Calculated properties

DFT-r2SCAN predicts that the (100) face of monoclinic FeCoNi (#12) (thickness t = 11.9 Å) has a magnetic moment per atom of 1.70 μB/atom. DFT-PBE gives the (100) face of tetragonal VNbO₄ (#119) (thickness t = 7.8 Å) an electron work function of 4.55 eV.